Simulation summary

Within r2SCAN, CsRb3Cr2O8 in P-3m1 is found to have a mean Bader charge (Cs) of 0.89 e, a mean Bader charge (Rb) of 0.89 e, a mean Bader charge (Cr) of 2.17 e and a mean Bader charge (O) of -0.99 e.
C10H6B2N4F4 in C2/m was studied in HSE06, where its calculated least direct gap equals 4.89 eV and its calculated band gap with spin-orbit coupling equals 4.84 eV.
Within r²SCAN+rVV10, monoclinic BaAgAsSe₃ in C2/m is found to have an electrons per atom (filled shells, Ag 4d) of 9.8, a band centre from the valence band top (filled shells, Ag 4d) of -3.57 eV, an electrons per atom (filled shells, Ba 5p) of 6.0, a band centre from the valence band top (filled shells, Ba 5p) of -13.25 eV, an electrons per atom (filled shells, As 4s) of 1.8 and a band centre from the valence band top (filled shells, As 4s) of -11.00 eV.
orthorhombic ZrRuIrZn in Pmmm was studied in r2SCAN, where its volume equals 15.3 Å³/atom.